First-principles data

LAK ΔSCF on r2SCAN geometries run on amorphous HfO2/amorphous SiO2 stack sandwiched between TiN(001) electrodes with 1.7 additional oxygen atoms/nm², Ti atom (bonded to 5 N at 2.08 to 2.15 Å and 1 O at 2.14 Å; bonded to the added O; 2.1 Å into the electrode from the electrode's outer plane against the amorphous SiO2) at O on N's site (4.2 Å into the electrode from the electrode's outer plane against the amorphous HfO2) in a stack (remark: atoms' shifts narrowly missed their lab check; one small model of the interface) finished: core-level Ti 2p3/2 binding energy (from the Fermi level, calibrated to one measured line) = 454.87 eV, core-level Ti 2p binding-energy shift (relative to the mean line inside the electrode without the defect) = -0.13 eV